Simulation summary

| Formula | Space group | Case | Functional | Atomic volume [Å³/atom] |
|---|---|---|---|---|
| Na$_2$BaS$_2$ | P$\bar{3}$m1, No. 164 | - | r²SCAN+D3(BJ) | 26.7 |
| Zn$_3$Ca$_2$Ba$_2$HgO$_8$ | P4/mmm, No. 123 | -0.8% uniaxial strain along [100] | PET-OMAD-S (machine-learned potential) | 15.0 |
| Sc2Ge2Se5 | P-3m1 | - | rev-vdW-DF2 | 23.5 |
| V$_6$TaN$_7$ | R$\bar{3}$, No. 148 | - | PET-OMat-S (machine-learned potential) | 9.2 |